Calculated properties

Boltzmann transport at a constant relaxation time (r2SCAN's bands fitted to HSE06's, with spin-orbit coupling) predicts that Cu2BeSiTe4 (I-42m, No. 121) (temperature: 600, bands: hse06, doping: 19) has a Seebeck coefficient with 10¹⁹ holes per cm³ at 600 K from the bands alone of 307 μV/K, a conductivity mass with 10¹⁹ holes per cm³ at 600 K of 0.45 mₑ, a complexity factor with 10¹⁹ holes per cm³ at 600 K of 1.3, a peak power factor with holes at 600 K for 10 fs of 17.6 μW/(cm K²), a peak power factor with holes at 600 K for 10 fs along the best axis of 18.3 μW/(cm K²) and a ratio of the best axis's peak power factor with holes at 600 K to the worst axis's at that doping of 1.1.
Boltzmann transport at a constant relaxation time (r2SCAN's bands fitted to HSE06's, with spin-orbit coupling) predicts that InTe (P63/mmc, No. 194) (temperature: 600, bands: hse06, doping: 19) has a Seebeck coefficient with 10¹⁹ holes per cm³ at 600 K from the bands alone of 261 μV/K, a conductivity mass with 10¹⁹ holes per cm³ at 600 K of 0.28 mₑ, a complexity factor with 10¹⁹ holes per cm³ at 600 K of 1.6, a peak power factor with holes at 600 K for 10 fs of 9.2 μW/(cm K²), a peak power factor with holes at 600 K for 10 fs along the best axis of 18.6 μW/(cm K²) and a ratio of the best axis's peak power factor with holes at 600 K to the worst axis's at that doping of 4.2.
Boltzmann transport at a constant relaxation time (r2SCAN's bands fitted to HSE06's, with spin-orbit coupling) predicts that Th3PN3 (R3m, No. 160) (temperature: 600, bands: hse06, doping: 19) has a Seebeck coefficient with 10¹⁹ holes per cm³ at 600 K from the bands alone of 409 μV/K, a conductivity mass with 10¹⁹ holes per cm³ at 600 K of 1.04 mₑ, a complexity factor with 10¹⁹ holes per cm³ at 600 K of 1.2, a peak power factor with holes at 600 K for 10 fs of 26.2 μW/(cm K²), a peak power factor with holes at 600 K for 10 fs along the best axis of 38.2 μW/(cm K²) and a ratio of the best axis's peak power factor with holes at 600 K to the worst axis's at that doping of 17.1.
Boltzmann transport at a constant relaxation time (r2SCAN's bands fitted to HSE06's, with spin-orbit coupling) predicts that CuAlTeS (Cc, No. 9) (temperature: 600, bands: hse06, doping: 19) has a Seebeck coefficient with 10¹⁹ holes per cm³ at 600 K from the bands alone of 395 μV/K, a conductivity mass with 10¹⁹ holes per cm³ at 600 K of 0.86 mₑ, a complexity factor with 10¹⁹ holes per cm³ at 600 K of 1.4, a peak power factor with holes at 600 K for 10 fs of 35.5 μW/(cm K²), a peak power factor with holes at 600 K for 10 fs along the best axis of 51.4 μW/(cm K²) and a ratio of the best axis's peak power factor with holes at 600 K to the worst axis's at that doping of 2.3.
Boltzmann transport at a constant relaxation time (r2SCAN's bands fitted to HSE06's, with spin-orbit coupling) gives Bi2Te2Se (R-3m, No. 166) (temperature: 600, bands: hse06, doping: 19) a Seebeck coefficient with 10¹⁹ holes per cm³ at 600 K from the bands alone of 336 μV/K, a conductivity mass with 10¹⁹ holes per cm³ at 600 K of 0.17 mₑ, a complexity factor with 10¹⁹ holes per cm³ at 600 K of 10.6, a peak power factor with holes at 600 K for 10 fs of 45.8 μW/(cm K²), a peak power factor with holes at 600 K for 10 fs along the best axis of 55.2 μW/(cm K²) and a ratio of the best axis's peak power factor with holes at 600 K to the worst axis's at that doping of 2.0.
Boltzmann transport at a constant relaxation time (r2SCAN's bands fitted to HSE06's, with spin-orbit coupling) predicts that wurtz-stannite Cu2HgSiS4 (temperature: 600, bands: hse06, doping: 19) has a Seebeck coefficient with 10¹⁹ holes per cm³ at 600 K from the bands alone of 476 μV/K, a conductivity mass with 10¹⁹ holes per cm³ at 600 K of 1.29 mₑ, a complexity factor with 10¹⁹ holes per cm³ at 600 K of 2.0, a peak power factor with holes at 600 K for 10 fs of 30.4 μW/(cm K²), a peak power factor with holes at 600 K for 10 fs along the best axis of 45.2 μW/(cm K²) and a ratio of the best axis's peak power factor with holes at 600 K to the worst axis's at that doping of 3.0.
Boltzmann transport at a constant relaxation time (r2SCAN's bands fitted to HSE06's, with spin-orbit coupling) gives Al2SiTe (I-42d, No. 122) (temperature: 600, bands: hse06, doping: 19) a Seebeck coefficient with 10¹⁹ holes per cm³ at 600 K from the bands alone of 396 μV/K, a conductivity mass with 10¹⁹ holes per cm³ at 600 K of 0.57 mₑ, a complexity factor with 10¹⁹ holes per cm³ at 600 K of 2.7, a peak power factor with holes at 600 K for 10 fs of 35.5 μW/(cm K²), a peak power factor with holes at 600 K for 10 fs along the best axis of 36.9 μW/(cm K²) and a ratio of the best axis's peak power factor with holes at 600 K to the worst axis's at that doping of 1.1.
Boltzmann transport at a constant relaxation time (r2SCAN's bands fitted to HSE06's, with spin-orbit coupling) gives BaGe2O5 (Cmce, No. 64) (temperature: 600, bands: hse06, doping: 19) a Seebeck coefficient with 10¹⁹ holes per cm³ at 600 K from the bands alone of 535 μV/K, a conductivity mass with 10¹⁹ holes per cm³ at 600 K of 3.18 mₑ, a complexity factor with 10¹⁹ holes per cm³ at 600 K of 1.0, a peak power factor with holes at 600 K for 10 fs of 17.2 μW/(cm K²), a peak power factor with holes at 600 K for 10 fs along the best axis of 40.0 μW/(cm K²) and a ratio of the best axis's peak power factor with holes at 600 K to the worst axis's at that doping of 209.7.
Boltzmann transport at a constant relaxation time (r2SCAN's bands fitted to HSE06's, with spin-orbit coupling) predicts that wurtzite-derived Zn2PN3 (temperature: 600, bands: hse06, doping: 19) has a Seebeck coefficient with 10¹⁹ holes per cm³ at 600 K from the bands alone of 505 μV/K, a conductivity mass with 10¹⁹ holes per cm³ at 600 K of 1.00 mₑ, a complexity factor with 10¹⁹ holes per cm³ at 600 K of 4.0, a peak power factor with holes at 600 K for 10 fs of 61.7 μW/(cm K²), a peak power factor with holes at 600 K for 10 fs along the best axis of 91.9 μW/(cm K²) and a ratio of the best axis's peak power factor with holes at 600 K to the worst axis's at that doping of 2.3.
Boltzmann transport at a constant relaxation time (r2SCAN's bands fitted to HSE06's, with spin-orbit coupling) gives ordered SnTe0.25S0.75 (Pm, No. 6) (temperature: 600, bands: hse06, doping: 19) a Seebeck coefficient with 10¹⁹ holes per cm³ at 600 K from the bands alone of 323 μV/K, a conductivity mass with 10¹⁹ holes per cm³ at 600 K of 0.41 mₑ, a complexity factor with 10¹⁹ holes per cm³ at 600 K of 1.8, a peak power factor with holes at 600 K for 10 fs of 11.7 μW/(cm K²), a peak power factor with holes at 600 K for 10 fs along the best axis of 25.1 μW/(cm K²) and a ratio of the best axis's peak power factor with holes at 600 K to the worst axis's at that doping of 70.7.